DFT results

| Compound | Space group | Theory | Magnetic moment [μ_B/atom] |
|---|---|---|---|
| K2SiAs2 | Ibam | DFT-PBE | 0.00 |